rhombohedral As5In6P [R3, rhombohedral], neutral V_As (site 3 of 3), 48-atom cell
functional: DFT-r2SCAN
avg. 1NN radial relaxation around the defect (+ outward, − inward): -0.159 Å
maximum displacement of a host atom from its unrelaxed position: 0.496 Å

rhombohedral AsB4P2Sb [R3m, rhombohedral], neutral V_Sb, 72-atom cell
functional: DFT-r2SCAN
avg. 1NN radial relaxation around the defect (+ outward, − inward): -0.335 Å
maximum displacement of a host atom from its unrelaxed position: 0.691 Å

Ga2AlAs3 [P21], neutral Ga-on-Al antisite, 72-atom cell
functional: DFT-r2SCAN
avg. 1NN radial relaxation around the defect (+ outward, − inward): 0.000 Å
maximum displacement of a host atom from its unrelaxed position: 0.003 Å

hexagonal BaCo2Ga9 [P6/mmm, hexagonal], neutral V_Ga (2-fold site), 24-atom cell
functional: DFT-r2SCAN
avg. 1NN radial relaxation around the defect (+ outward, − inward): 0.016 Å
maximum displacement of a host atom from its unrelaxed position: 0.102 Å

hexagonal Ge2Ni3SiTi3 [P-62m, hexagonal], neutral Si_Ge, 27-atom cell
functional: DFT-r2SCAN
avg. 1NN radial relaxation around the defect (+ outward, − inward): -0.034 Å
maximum displacement of a host atom from its unrelaxed position: 0.058 Å

CaScAu4Al2 [R-3m], neutral Au vacancy (10-fold site), 32-atom cell
functional: DFT-r2SCAN
avg. 1NN radial relaxation around the defect (+ outward, − inward): -0.049 Å
maximum displacement of a host atom from its unrelaxed position: 0.257 Å

trigonal Hf6PSi2 [P31m, trigonal], neutral V_Si, 54-atom cell
functional: DFT-r2SCAN
avg. 1NN radial relaxation around the defect (+ outward, − inward): 0.008 Å
maximum displacement of a host atom from its unrelaxed position: 0.133 Å

tetragonal CN4Nb2Ti3 [I4mm, tetragonal], neutral V_C, 50-atom cell
functional: DFT-r2SCAN
avg. 1NN radial relaxation around the defect (+ outward, − inward): 0.051 Å
maximum displacement of a host atom from its unrelaxed position: 0.106 Å

hexagonal CoInNi2Sb [P-6m2, hexagonal], neutral V_Sb, 30-atom cell
functional: DFT-r2SCAN
avg. 1NN radial relaxation around the defect (+ outward, − inward): -0.287 Å
maximum displacement of a host atom from its unrelaxed position: 1.043 Å

tetragonal Ge3Mo4Si5 [P4mm, tetragonal], neutral V_Si (site 5 of 5), 48-atom cell
functional: DFT-r2SCAN
avg. 1NN radial relaxation around the defect (+ outward, − inward): -0.009 Å
maximum displacement of a host atom from its unrelaxed position: 0.154 Å

cubic As3Ti4 [I-43d, cubic], neutral As_Ti, 28-atom cell
functional: DFT-r2SCAN
avg. 1NN radial relaxation around the defect (+ outward, − inward): 0.016 Å
maximum displacement of a host atom from its unrelaxed position: 0.229 Å

trigonal S3TeW2 [P3m1, trigonal], neutral S_Te (site 2 of 2), 36-atom cell
functional: r2SCAN+D3(BJ)
avg. 1NN radial relaxation around the defect (+ outward, − inward): -0.063 Å
maximum displacement of a host atom from its unrelaxed position: 0.064 Å

orthorhombic AsIn2P [Pmm2, orthorhombic], neutral V_In (site 3 of 5), 32-atom cell
functional: DFT-r2SCAN
avg. 1NN radial relaxation around the defect (+ outward, − inward): -0.222 Å
maximum displacement of a host atom from its unrelaxed position: 0.429 Å

trigonal CHf2N5Nb4 [P3m1, trigonal], neutral V_Nb (site 4 of 4), 48-atom cell
functional: DFT-r2SCAN
avg. 1NN radial relaxation around the defect (+ outward, − inward): 0.068 Å
maximum displacement of a host atom from its unrelaxed position: 0.104 Å

orthorhombic FeNi5PdPt [Pmmm, orthorhombic], neutral V_Ni (next to 2 Fe, 8 Ni and 2 Pt), 32-atom cell
functional: DFT-r2SCAN
avg. 1NN radial relaxation around the defect (+ outward, − inward): -0.022 Å
maximum displacement of a host atom from its unrelaxed position: 0.032 Å

monoclinic PtSeTe [P2_1/m, monoclinic], neutral V_Se, 24-atom cell
functional: DFT-PBEsol
avg. 1NN radial relaxation around the defect (+ outward, − inward): 0.045 Å
maximum displacement of a host atom from its unrelaxed position: 0.099 Å